DFT results

crystal & functional & remark & static dielectric constant \\
\hline
amorphous Se$_{0.38}$As$_{0.31}$Sb$_{0.31}$ & r²SCAN & a learned potential made the glass & 23.760 \\
amorphous In68Zn32 oxide & r²SCAN & a learned potential made the glass & 14.583 \\
amorphous S$_{0.5}$Te$_{0.34}$Ge$_{0.16}$ & r²SCAN+rVV10 & a learned potential made the glass & 16.7 \\
amorphous Hf$_{0.83}$La$_{0.12}$Al$_{0.05}$O$_{1.92}$ & r²SCAN & a learned potential made the glass & 19.366 \\
amorphous Se$_{0.86}$As$_{0.14}$ & r²SCAN & a learned potential made the glass & 10.064 \\
amorphous Mg$_{0.31}$Al$_{0.3}$Si$_{0.26}$B$_{0.13}$O$_{1.48}$ & r²SCAN & a learned potential made the glass & 7.234 \\
amorphous Si$_{0.55}$B$_{0.37}$Al$_{0.08}$O$_{1.77}$ & r²SCAN & a learned potential made the glass & 3.994 \\
amorphous aluminum hafnium oxynitride (Hf/(Al+Hf) = 0.46, N/(N+O) = 0.14) & r²SCAN & a learned potential made the glass & 14.804 \\
amorphous B$_{0.6}$Si$_{0.21}$Na$_{0.19}$O$_{1.41}$ & r²SCAN & a learned potential made the glass & 4.708 \\
amorphous Ge$_{0.6}$Ta$_{0.4}$O$_{2.2}$ & r²SCAN & a learned potential made the glass & 9.714 \\
amorphous Ge$_{0.4}$S$_{0.34}$Se$_{0.26}$ & r²SCAN & a learned potential made the glass & 11.510 \\
amorphous ZnGaInO$_x$ (Zn:Ga:In = 69:22:9) & r²SCAN & a learned potential made the glass & 12.452 \\